DFT results

Compound & System & Theory & Remark & Thermodynamic threshold (T = 0 K) [eV] \\
\hline
reaction Lu(OH)3(g) + e⁻ → Lu(OH)2⁺(g) + OH(g) + 2e⁻ & - & CCSD(T)//ωB97X-D3(BJ) & not checked against measurements & 11.24 \\
the gas-phase ion-pair formation e⁻ + HOF → OH⁺ + F⁻ + e⁻ & - & ωB97M-V//ωB97X-D3(BJ) & not checked against measurements & 11.68 \\
gas-phase dissociative electron attachment e⁻ + GaMe2(NEt2) → GaMe2⁻ + NEt2 & - & B2GP-PLYP-D3(BJ)//ωB97X-D3(BJ) & not checked against measurements & 2.53 \\
gas-phase ion-pair formation e⁻ + nBuSH → nPr⁺ (rearranged) + CH2SH⁻ + e⁻ & parent molecule: 1-butanethiol & CCSD(T)//ωB97X-D3(BJ) & not checked against measurements & 10.24 \\
process e⁻ + SiF3(OH) → SiF3 + OH⁻ (dissociative attachment, gas phase) & - & CCSD(T)//ωB97X-D3(BJ) & not checked against measurements & 4.22 \\
electron-impact dissociative attachment of GeCl2Br gas forming GeCl2 and Br⁻ & - & B2GP-PLYP-D3(BJ)//ωB97X-D3(BJ) & not checked against measurements & -1.84 \\
the gas-phase dissociative ionization e⁻ + GeMe3(tBu) → GeMe2(tBu) + CH3⁺ + 2 e⁻ & - & PBE0-D3(BJ)//ωB97X-D3(BJ) & not checked against measurements & 13.32 \\
gas-phase negative ion formation via e⁻ + Sn(O)H → SnH⁻ + O & - & ωB97M-V//ωB97X-D3(BJ) & not checked against measurements & 2.44 \\
the gas-phase ion-pair formation e⁻ + SiMe3(NH2) → SiMe3⁺ + NH2⁻ + e⁻ & - & ωB97M-V//ωB97X-D3(BJ) & not checked against measurements & 10.10 \\
process e⁻ + La(NH2)2 → La(NH2) + NH2⁻ (dissociative attachment, gas phase) & - & PBE0-D3(BJ)//ωB97X-D3(BJ) & not checked against measurements & 3.28 \\
gas-phase dissociative electron attachment e⁻ + Si(tBu)F3 → Si(tBu)F2 + F⁻ & - & ωB97M-V//ωB97X-D3(BJ) & not checked against measurements & 3.69 \\
gas-phase dissociative electron attachment e⁻ + YHEt2 → YEt2 + H⁻ & - & PBE0-D3(BJ)//ωB97X-D3(BJ) & not checked against measurements & 2.39 \\
electron-impact dissociative attachment of Mo(O)HCl gas forming MoHCl and O⁻ & - & B2GP-PLYP-D3(BJ)//ωB97X-D3(BJ) & not checked against measurements & 5.50 \\
electron-impact ion-pair formation from gas-phase ScH2(NH2) giving rearranged ScH(NH2)⁺ and H⁻ & - & r2SCAN-D4//ωB97X-D3(BJ) & not checked against measurements; a ground state's spin is unsure & 8.72 \\
the gas-phase dissociative ionization e⁻ + BuPO3H2 → CH3CH2CH2CH2P(O)OH⁺ + OH + 2 e⁻ & parent molecule: butylphosphonic acid & B2GP-PLYP-D3(BJ)//ωB97X-D3(BJ) & not checked against measurements & 12.12 \\
gas-phase reaction e + ScCl3(NH3) → NH3⁺ + ScCl3 + 2e & - & CCSD(T)//ωB97X-D3(BJ) & not checked against measurements & 11.79 \\
appearance of F⁺ from gaseous InF2Br under electron impact (co-products: InFBr + 2 e⁻) & - & CCSD(T)//ωB97X-D3(BJ) & not checked against measurements & 21.81 \\
the gas-phase dissociative ionization e⁻ + SnCl3I → SnCl3⁺ + I + 2 e⁻ & - & PBE0-D3(BJ)//ωB97X-D3(BJ) & not checked against measurements & 11.10 \\
appearance of Cl⁺ from gaseous LaCl2Br under electron impact (co-products: LaClBr + 2 e⁻) & - & B2GP-PLYP-D3(BJ)//ωB97X-D3(BJ) & not checked against measurements & 18.12 \\
gas-phase reaction e + ZrF4(C2H4) → C2H4⁺ + ZrF4 + 2e & - & PBE0-D3(BJ)//ωB97X-D3(BJ) & not checked against measurements & 10.51 \\
Sb(SiH3)⁻ + SiH3⁺ ion-pair channel of gas-phase Sb(SiH3)2 under electron impact & - & ωB97M-V//ωB97X-D3(BJ) & not checked against measurements & 8.71 \\
gas-phase negative ion formation via e⁻ + CH2FCF2 → C2HF3⁻ + H & parent molecule: 1,1,2-trifluoroethyl radical & PBE0-D3(BJ)//ωB97X-D3(BJ) & not checked against measurements & 2.46 \\
gas-phase negative ion formation via e⁻ + CoI3 → CoI2⁻ + I & - & PBE0-D3(BJ)//ωB97X-D3(BJ) & not checked against measurements & -1.72 \\
the gas-phase ion-pair formation e⁻ + HfCp2H2 → HfCp2H⁺ + H⁻ + e⁻ & - & PBE0-D3(BJ)//ωB97X-D3(BJ) & not checked against measurements & 8.09 \\
e + HfCl2(NH3) → Cl + HfCl(NH3)+ + 2e (dissociative ionization, gas phase) & - & CCSD(T)//ωB97X-D3(BJ) & not checked against measurements & 10.78 \\
process e⁻ + GeCl2(NH2) → GeCl2 + NH2⁻ (dissociative attachment, gas phase) & - & r2SCAN-D4//ωB97X-D3(BJ) & not checked against measurements & 1.14 \\
the gas-phase dissociative ionization e⁻ + AsI3 → AsI2⁺ + I + 2 e⁻ & - & PBE0-D3(BJ)//ωB97X-D3(BJ) & not checked against measurements & 9.97 \\
gas-phase dissociative electron attachment e⁻ + HfMeCl → HfCl + CH3⁻ & - & r2SCAN-D4//ωB97X-D3(BJ) & not checked against measurements & 3.22 \\
electron-impact dissociative attachment of BF(NH3) gas forming B(NH3) and F⁻ & - & r2SCAN-D4//ωB97X-D3(BJ) & not checked against measurements & 3.77 \\
gas-phase dissociative electron attachment e⁻ + Ti(NCO)(OMe)3 → Ti(OMe)3 + NCO⁻ & - & PBE0-D3(BJ)//ωB97X-D3(BJ) & not checked against measurements & 0.92 \\
e + GeH2(CF3) → H + GeH(CF3)+ + 2e (dissociative ionization, gas phase) & - & B2GP-PLYP-D3(BJ)//ωB97X-D3(BJ) & not checked against measurements & 11.69 \\
appearance of F⁺ from gaseous RhF(OH) under electron impact (co-products: Rh(OH) + 2 e⁻) & - & PBE0-D3(BJ)//ωB97X-D3(BJ) & not checked against measurements & 21.79 \\